Simulation summary

| compound | space group | system | method | result | expt. |
|---|---|---|---|---|---|
| Mg3N4W | Pmn2_1 | - | DFT-r2SCAN | maximum thickness-extensional electromechanical coupling k_t² 11.0 %; largest d_33 over all crystal orientations 14.4 pC/N; maximum longitudinal piezoelectric stress coefficient 1.33 C m⁻²; maximum effective transverse piezoelectric coefficient e31,f 1.26 C m⁻²; largest g_33 over all crystal orientations 127.9 mV m/N; maximum energy harvesting figure of merit e31,f²/ε 16.1 GPa | - |
| As4CaCdSi2 | I-4 | - | r2SCAN+rVV10 | magnetic moment per atom 0.00 μB/atom | - |
| Bi2GeTe4 | R-3m | - | HSE06+D3 | theoretical band gap 0.77 eV | band gap 0.19 eV (trigonal) |
| CuGeIr3NaSb2SnTa3 | R3m | pair: Ge Sn | a learned potential, in random cells that it relaxed and DFT didn't | MLIP ordering energy (MLIP-relaxed cells, no DFT relaxation) -3 meV per atom | - |
| Ag4MoO5 | I-4 | - | r2SCAN+U | ρ 6.04 g/cc; decomposition energy (negative if stable) 33 meV per atom | - |
| LiTiNbPd | P4/nmm | spin-orbit: if heavy | r2SCAN with the coupling to phonons | Sommerfeld constant from r2SCAN with any spin-orbit coupling correction included 10.54 mJ/(mol K²) | - |
| BMg2Rh2 | Cmce | - | DFT-r2SCAN | shear modulus μ 72 GPa; tensile modulus 185 GPa | - |
| BeTe (beryllium telluride) | P6_3mc | - | r2SCAN+rVV10 | magnetic moment per atom 0.00 μB/atom | - |
| LuPb3 | Pm-3m | - | DFT-r2SCAN | formation enthalpy -0.22 eV atom⁻¹ | - |
| O8Sc7 | Fm-3m | spin-orbit: if heavy | r2SCAN with the coupling to phonons | Sommerfeld constant from r2SCAN with any spin-orbit coupling correction included 16.08 mJ/(mol K²) | - |
| P2SrTh | R-3m | - | r2SCAN+rVV10 | average volume per atom 27.5 A^3/atom | - |
| B33 ZrNi | Cmcm | - | DFT-PBEsol | bulk modulus K 152 GPa | - |